crystal	symmetry	case	method	remark	result
a shorted capacitor of polar (Pca21) Hf0.5Zr0.5O2 (001) between Ti-ended TiN(111) electrodes	-	8 cation planes thick, ordered alloy, rock-salt TiN strained to fit the film, abrupt single-domain model, polarization counted from cubic fluorite, polarized from bottom to top, with one O vacancy in the outermost layer at the top interface, one per 79 Å², neutral cell, planes counted from the interface that the polarization points away from	r²SCAN+rVV10	not checked against measurements; the film became distorted at an interface	out-of-plane polar cation–anion displacement δz in cation plane 2 0.25 Å; out-of-plane polar cation–anion displacement δz in cation plane 3 0.26 Å; out-of-plane polar cation–anion displacement δz in cation plane 4 0.27 Å; out-of-plane polar cation–anion displacement δz in cation plane 5 0.26 Å; out-of-plane polar cation–anion displacement δz in cation plane 6 0.26 Å; out-of-plane polar cation–anion displacement δz in cation plane 7 0.17 Å
wurtzite GaN with In on 33.3% of the cation sites	-	(0001) film at +2% biaxial strain, one quasi-random Ga32In16N48 cell	r²SCAN+rVV10	not checked against measurements	piezoelectric coupling coefficient kt^2 4.9 %
amorphous indium gallium oxide (1:5 In:Ga) with one O replaced by F	-	at an O site originally bonded to Ga at 1.91 Å, Ga at 2.06 Å, Ga at 2.07 Å, In at 2.33 Å	DD-PBE0	a learned potential made the glass; not checked against measurements; one site in one model	(+/-) CTL below the CBM -0.21 eV
OH-terminated amorphous SiO2 (4.1 OH/nm²)	-	reaction O-H* + O-SiH3* → (O)2SiH2* + H2 (later ligand exchange; following O-H* + SiH3(NiPr2) → O-SiH3* + HNiPr2; the grafted Si is bonded to one O of the surface), 1.45 nm² cell	transition-state theory on ωB97M-V//r²SCAN+rVV10	r2SCAN+rVV10 missed its lab check on barriers; one patch of a glass that a learned potential made	common logarithm of the reaction rate constant over the barrier (s⁻¹) at T = 100 °C -6.4; common logarithm of the reaction rate constant over the barrier (s⁻¹) at T = 200 °C -2.7; common logarithm of the reaction rate constant over the barrier (s⁻¹) at T = 300 °C -0.4; common logarithm of the reaction rate constant over the barrier (s⁻¹) at T = 400 °C 1.3
sinoite (disilicon dinitride oxide)	-	pair made of O on the N site and a N vacancy, charge 0, atom: Si with 1 O at 1.63 Å, 2 N at 1.74 to 1.76 Å and 1 Si at 2.30 Å, 2.0 Å from the defect	DFT-r2SCAN	the vacancy's electrons may be shared out unevenly	net Bader charge on Si in the ground state 2.12 e; change in Si Bader charge relative to the perfect crystal -1.01 e
HfSiO4	I41/amd	Al on Si's site, with the pure elements as reservoirs	DFT-HSE06	not checked against measurements	E_form (EF at midgap) 0.45 eV; ground-state defect charge for EF − EV = Eg/2 -1 e; E_form at the VBM (q = 0) 3.36 eV; E_form at the VBM (q = -1) 4.06 eV
H interstitial in amorphous InGaZnO4 (cooling rate 270 K/ps)	-	168-atom sample no. 1, Fermi level at the conduction band minimum, against ½H2	DD-PBE0	a learned potential made the glass; not checked against measurements	lowest defect formation energy over all sites, charge state +1 -0.54 eV; E_form at the most stable site (q = -1, hydride only for q = -1) 0.15 eV; E_form at the most stable site (OH beside 2 trapped e⁻, q = -1) -0.20 eV
F adsorbed on clean Mo(110), coverage 7.2 nm⁻²	-	0.84 nm² cell	r²SCAN+rVV10	this method missed its lab check on level shifts	Φ 4.90 eV; shift in work function (ΔΦ) caused by the surface modification 0.24 eV
polar orthorhombic (Pca21) HfO2 with La on 6.25% of the cation sites and Nb on 6.25% of the cation sites	-	stress-free, one quasi-random Hf28La2Nb2O64 cell, uniform polarization reversal with the polar and spacer layers swapping roles	r²SCAN+rVV10	not checked against measurements; another path to the same state is lower	switching barrier Eb 67.7 meV per formula unit
isolated system of one neutral fluorine atom and one neutral germanium atom	-	lowest electronic state found, spin-unrestricted	scalar-relativistic r²SCAN	-	excess of α over β electrons at an interatomic distance of 0.45 Å 1; excess of α over β electrons at an interatomic distance of 0.5 Å 3; excess of α over β electrons at an interatomic distance of 0.6 Å 3; excess of α over β electrons at an interatomic distance of 0.7 Å 3; excess of α over β electrons at an interatomic distance of 0.8 Å 1; excess of α over β electrons at an interatomic distance of 0.9 Å 1
a-In–Ga–Zn–O with cation ratio In:Ga:Zn = 10:1:1	-	H atom (of a hydroxyl; nearest O at 1.002 and 1.64 Å; its O has In at 2.12 Å (which has 6 O), In at 2.27 Å (5 O), In at 2.31 Å (6 O)) at interstitial H (charge +1; as a hydroxyl; nearest metals In at 2.7 Å, In at 2.7 Å, In at 2.8 Å, In at 2.8 Å and In at 2.9 Å)	HSE06 on r²SCAN geometries	such values missed their lab check, which had only other elements; a learned potential made the glass	electric quadrupole coupling constant C_Q of the ²H nucleus 0.188 MHz; ηQ 0.02
reaction Rh(acac)(CO)2* + O* → Rh(CH3C(O)CHC(CH2)O)(CO)2* + OH* on Rh(111) precovered with 5.1 O per nm²	-	1.57 nm² cell, acac: acetylacetonate	harmonic transition-state theory on rev-vdW-DF2	this method missed its lab check on clean surfaces' barriers; may be too fast, as any rise to the separated fragments isn't counted	log10(kf/s⁻¹) at 200 °C, per site at unit coverages 2.9; log10(kf/s⁻¹) at 300 °C, per site at unit coverages 4.5; log10(kf/s⁻¹) at 400 °C, per site at unit coverages 5.7
hawleyite (cadmium sulfide)	-	substitutional Al on the Cd site, with the pure elements as reservoirs	rev-vdW-DF2 with HSE06 band edges	not checked against measurements	E_form (EF at midgap) -1.62 eV; ground-state defect charge for EF − EV = Eg/2 1 e
a-Si3N4	-	reaction Si-N + H2 → Si-H + H-N of one molecule with one Si-N bond, at one 1.66 Å bond picked for a low transition state and for a low product, with the attacked Si bonded to 4 N, and the leaving N to 2 Si at an angle of 113° to the bond	r²SCAN on r²SCAN+rVV10 geometries	not checked against measurements; a learned potential made the glass	initial-state energy (molecule next to the bond) referenced to the free gas and the bare glass 1.73 eV
a-In–Ga–Zn–O with cation ratio In:Ga:Zn = 1:1:2	-	O atom (neighbours Ga at 1.81 Å (which has 3 O), Zn at 1.99 Å (4 O), In at 2.10 Å (6 O); 2.8 Å from the defect) at an O vacancy (charge +1; the missing O was bonded to 2 Ga and 1 Zn; nearest metals Ga at 1.5 Å, Ga at 1.8 Å, Zn at 2.0 Å, In at 3.2 Å and Zn at 3.2 Å)	HSE06 on r²SCAN geometries	a learned potential made the glass; the structure isn't a minimum in HSE06; this form is never the stable one in HSE06	Ns↑ − Ns↓ in the atom's PAW sphere 0.003 electrons; p contribution to the atom's net spin in its projector augmented-wave (PAW) sphere 0.052 electrons
gas-phase dissociation MgH(tBu) → Mg(tBu) + H	-	-	B2GP-PLYP-D3(BJ)//ωB97X-D3(BJ)	not checked against measurements	0 K bond dissociation energy 2.74 eV
amorphous Si44N62H26 (a model of SiN:H at 20 at.% H concentration)	-	one H2O molecule	PBE0-D3(BJ) on r²SCAN+rVV10 geometries	not checked against measurements; the glass is a bond-switching model; for the intact gas, which may also react with the glass; may be too low, as a cell with no path isn't counted; in some cells the gas reacts beyond the saddle	gas permeation barrier, taken as the maximum insertion energy along the easiest path through the glass with respect to the free gas (median of 4 supercells) 1.28 eV; overall diffusion barrier along the optimal minimum-energy path (MEP) through the glass, referenced to the lowest-energy site (4-cell median) 1.99 eV
Si etch reaction in which HF2⁻(aq) accompanied by NH4⁺(aq) cleaves the Si-Si bond of the model cluster Si(OH)3-SiH3	-	3 further explicit waters, etchant at 1 mol/L, its parts already together, associative path	B3LYP-D4/C-PCM	this method missed its lab check	free energy rise between the two structures that determine the ωB97M-V barrier (25 °C) 101.6 kJ mol⁻¹
the gas-phase silylation AlCl3 + SiH2Cl2 → Al(SiHCl2)Cl2 + HCl	-	-	transition-state theory with Eckart tunneling on PBE0-D3(BJ)//ωB97X-D3(BJ)	not checked against measurements	log10 k at 100 °C (high-pressure limit, k in cm³ molecule⁻¹ s⁻¹) -33.8; log10 k at 200 °C (high-pressure limit, k in cm³ molecule⁻¹ s⁻¹) -29.7; log10 k at 300 °C (high-pressure limit, k in cm³ molecule⁻¹ s⁻¹) -27.0; log10 k at 400 °C (high-pressure limit, k in cm³ molecule⁻¹ s⁻¹) -25.0
AlI3 adsorbed on Al-terminated Al3Ta(110)	-	-	RPBE//rev-vdW-DF2	the same calculation in rev-vdW-DF2 missed its lab check	adsorption energy, with more negative values meaning stronger binding -1.57 eV; formation energy, ΔE_form, using solid Al, HI gas and H2 gas as references -4.25 eV
the gas-phase dissociative ionization e⁻ + InMe(CF3) → InMe⁺ + CF3 + 2 e⁻	-	-	ωB97M-V//ωB97X-D3(BJ)	not checked against measurements	thermochemical onset at 0 K 8.67 eV
Cu(111) (clean surface)	-	(cyclopentadienyl)tris(dimethylamido)hafnium adsorbed on a full inhibitor layer of butanethiol (bound by BuSH → C4H9S* + ½ H2; 6.1 per nm²), 1.48 nm² cell	rev-vdW-DF2//r²SCAN+rVV10	not checked against measurements	ΔE_ads for the molecularly adsorbed state (negative = stable) -0.46 eV
zinc blende Ge0.5Si0.5	-	substitutional C on the Si site, ordered model, neutral, 1e20 defects/cm³	r²SCAN + T-matrix and Boltzmann transport	this method missed its lab check; the real, disordered material conducts heat much less well	mean inverse phonon lifetime at 0.5 THz from the defect mass difference alone 0.00047 ns⁻¹; mean inverse phonon lifetime at 1 THz from the defect mass difference alone 0.0077 ns⁻¹; mean inverse phonon lifetime at 1.5 THz from the defect mass difference alone 0.042 ns⁻¹; mean inverse phonon lifetime at 2 THz from the defect mass difference alone 0.16 ns⁻¹; mean inverse phonon lifetime at 3 THz from the defect mass difference alone 1.8 ns⁻¹; mean inverse phonon lifetime at 4 THz from the defect mass difference alone 2.9 ns⁻¹
gas-phase dissociation SnH3(NMe2) → SnH2(NMe2) + H	-	-	B2GP-PLYP-D3(BJ)//ωB97X-D3(BJ)	not checked against measurements	0 K bond dissociation energy 2.89 eV
amorphous In-Ga-Zn oxide (In:Ga:Zn = 4:2:3)	-	O atom (bonded to 3 In and 1 Zn; 3.85 Å from the defect) at interstitial H (charge +1; as a hydroxyl; nearest metals Zn at 2.3 Å, In at 2.6 Å, In at 2.6 Å, Zn at 2.6 Å and In at 3.0 Å)	DFT-r2SCAN	not checked against measurements; a learned potential made the glass; the structure isn't a minimum in HSE06; includes a lasting rearrangement of the glass; without the cell's charged background, about 0.2 eV higher per unit of positive charge; with the core hole its sign may differ	initial-state O 1s binding energy relative to the average for oxygen in the defect-free film 0.07 eV; initial-state O 1s core-level binding energy shift relative to the same atom in the defect-free structure -0.08 eV
reaction Al(N(CH3)2)2(Cp)* → Al(N(CH3)2)2* + (Cp)* on Al-terminated γ-TiAl(110)	-	-	harmonic transition-state theory on r²SCAN+rVV10//rev-vdW-DF2	the same calculation in rev-vdW-DF2 missed its lab check on barriers; the slab's lower magnetic state isn't used	log10 kf(200 °C) in s⁻¹ 9.6; log10 kf(300 °C) in s⁻¹ 10.2; log10 kf(400 °C) in s⁻¹ 10.6; log10 of the reverse reaction rate per site in s⁻¹ at unit coverages and 300 °C 6.4; log10 of the fraction of gas-phase collisions with the surface that lead to reaction at 300 °C 0.0
180° DW on (100) in o-Hf0.5Zr0.5O2 (Pca21)	-	with the tetragonal pattern kept and the polar layers shifted by half a cell, cations ordered in planes that alternate along c	r²SCAN+rVV10	not checked against measurements	domain wall energy 434.1 mJ/m²; barrier for rigid one-step wall motion, O staying in its cation tetrahedron 6.2 mJ/m²; difference in polarization between the two sides of the wall, O staying in its cation tetrahedron 107.8 μC/cm2; expansion normal to the domain wall 12 pm
cobalt disilicide	-	loosely packed step along the [11-2] direction on the (111) facet, fluorite structure, unreconstructed, terrace ending in a whole Si-Co-Si layer, one layer high, from the vicinal (375) surface with terraces 9.4 Å wide, lowest-energy edge termination in PBEsol at midway chemical potentials, whose least coordinated atom is Si with 5 neighbours, with 1 more Si atom per period than the crystal and its terraces would have, mean over the Co atoms with 7 neighbours within 2.76 Å	DFT-PBEsol	-	outward relaxation perpendicular to the vicinal surface relative to the bulk-terminated position 0.04 Å; average bond length change relative to bulk -0.4 %; εd − EF (occupied states only) -2.19 eV
amorphous In-Ga-Zn oxide (In:Ga:Zn = 5:1:3)	-	O atom (bonded to 1 In and 3 Zn; 2.74 Å from the defect) at interstitial H (charge +1; as a hydroxyl; nearest metals Zn at 2.3 Å, In at 2.6 Å, In at 2.7 Å, In at 2.8 Å and In at 2.9 Å)	LAK on r²SCAN geometries	such values missed their lab check; a learned potential made the glass	¹⁷O quadrupole coupling C_Q (eQV_zz/h) -1.80 MHz
oxygen vacancy near the a-SiO2/a-InGaZnO4 interface	-	0.7 Å into the amorphous InGaZnO4 from interface 2, total charge +2, reaction: H in the O vacancy + H on a nearby anion → the vacancy + H2	DFT-r2SCAN	one path at one site in one model; may include a change elsewhere in the stack; not checked against measurements	Ea (forward) 1.60 eV; reverse barrier 0.57 eV; reaction energy, ΔE 1.04 eV
tantalum tetratelluride	P4/mcc, #124	r2SCAN structure	DFT-HSE06	without dispersion, so weakly bound layers or chains may lie too far apart	Sharvin conductance per unit area through the (001) plane 0.253 ×10¹⁵ S/m²; Sharvin conductance per unit area through the (100) plane 0.118 ×10¹⁵ S/m²; Sharvin conductance per unit area through the (110) plane 0.117 ×10¹⁵ S/m²; Sharvin conductance per unit area through the (101) plane 0.208 ×10¹⁵ S/m²; Sharvin conductance per unit area through the (111) plane 0.183 ×10¹⁵ S/m²
TiN (100), bare	-	reaction Hf(OiPr)4 → C12H27HfO4* + H* (by C-H scission, on the surface's metal atoms; Hf(OiPr)4 = tetraisopropoxohafnium), 1.78 nm² cell	RPBE//r²SCAN+rVV10	r2SCAN+rVV10 missed its lab check on barriers	activation energy from the adsorbed state 2.02 eV; ETS − E(separated reactants) 2.38 eV